At the transition-state theory on optB88-vdW//r2SCAN+rVV10 (no better than guessing on published processes) level, the initial uptake of HfCl4 after the inhibitor trimethoxy(phenyl)silane (100 Pa; a layer with a one-molecule gap in each cell wherever it stays) on bare W(110) versus amorphous Si₃N₄ with 4.3 NH₂ and 4.3 NH per nm² (precursor at 10 Pa) (remark: r2SCAN+rVV10 missed its lab check on sticking probabilities; first steps on ideal surfaces, not a film's selectivity; one patch of a glass that a learned potential made; the slab has a lower form; this approach missed its lab check on selectivity; uptake on Si3N4 may be too high; uptake on W(110) may be too high) shows a log10 of the relative uptake rate on W(110) versus Si₃N₄ at 150 °C of 0.0, a log10 of the relative uptake rate on W(110) versus Si₃N₄ at 250 °C of 0.0 and a log10 of the relative uptake rate on W(110) versus Si₃N₄ at 350 °C of 0.0.